Simulation summary

| Compound | System | Functional | Remark | Result |
|---|---|---|---|---|
| Zn at the Σ19 (116)[1-10] symmetric tilt grain boundary in bcc Mo | one solute atom per 0.61 nm² | PBEsol | only its sign in r2SCAN was checked against measurements | solute-induced change in the work of separation per solute atom in the Rice-Wang model, solute staying where cleavage leaves it (negative = embrittling) -0.76 eV |
| gaseous WCpH2⁺ | triplet, cation of: (cyclopentadienyl)dihydridotungsten | ωB97X-D3(BJ) | - | H–W–H valence angle 106 deg |
| gaseous ZrCl4(NMe3)⁺ | doublet, in loosely held pieces, cation of: tetrachloro(trimethylamine)zirconium | ωB97X-D3(BJ) | - | net Hirshfeld charge on the Zr atom 0.65 e; lowest net atomic charge on Cl from Hirshfeld population analysis -0.15 e; maximum Hirshfeld partial charge among the Cl atoms -0.10 e; spin population (Hirshfeld) of the zirconium atom 0.00; integrated spin density on each Cl atom (Hirshfeld partitioning) 0.00 |
| BuPO3H2 adsorbed on bare TiN(100) | coverage 0.56 per nm², intact | rev-vdW-DF2 | at best metastable, as a reacted form is lower in r2SCAN+rVV10 | shortest O(adsorbate)-Ti(surface) bond length 2.12 Å |
| single V atom on freestanding pristine monolayer 1T-SnS2 | - | r2SCAN+rVV10 | this method missed its lab check | binding energy at the most stable site, relative to the free atom (positive = bound) 6.48 eV; ΔETS for atom permeation, referenced to the gas-phase atom -2.05 eV; ΔE at the most stable site vs. bulk V -1.57 eV; energy change on moving one V atom from the bulk to the transition state for crossing the sheet 2.86 eV |
| Bi_4 on clean monoclinic HfO2(-111) | no reaction with the surface | r2SCAN+rVV10 | this method missed its lab check | energy of the heaped or upright form less the flat-lying form -0.78 eV |
| pristine NiSi(010) in the Pnma setting with b as the smallest lattice parameter | Al atom (in AlCl2; bonded to 2 Cl, and to 2 Si of the surface) of reacted AlMeCl2 (split into AlCl2 (on Ni and Si) and CH3 (on Si)), surface coverage 0.89 nm⁻² | PBEsol ΔSCF on r2SCAN+rVV10 geometries | its lab check passed, but had no case like this; the thin slab distorts; the surface is metastable, as it has a lower form; its calibration, in a metal, may not carry over; other products may be lower | Al 2p3/2 core-level binding energy (CLBE, Fermi-level reference, aligned to one measured peak) 73.05 eV |
| the aqueous cleavage of the Si-H bond of SiH-H on an edge of a ten-atom cage cut from silicon and capped with H, as on a (100) face (a cluster model of silicon) by F⁻ | 3 further explicit waters, etchant at 1 mol/L, associative path | PBE0-D3(BJ)/SMD//B3LYP-D4 | this method missed its lab check | ΔG(separated reactants → reactant complex) at 25 °C 31.7 kJ/mol; free energy of the Si–F bond-forming transition state TS1 relative to the isolated reactants at 25 °C 62.3 kJ/mol; G(adduct intermediate) − G(separated reactants) at 25 °C 51.6 kJ/mol; ΔG_TS2 (Si-H breaking + H transfer, T = 25 °C, relative to the free reactants) 113.4 kJ/mol; G(product complex) − G(separated reactants) at 25 °C -1.3 kJ/mol |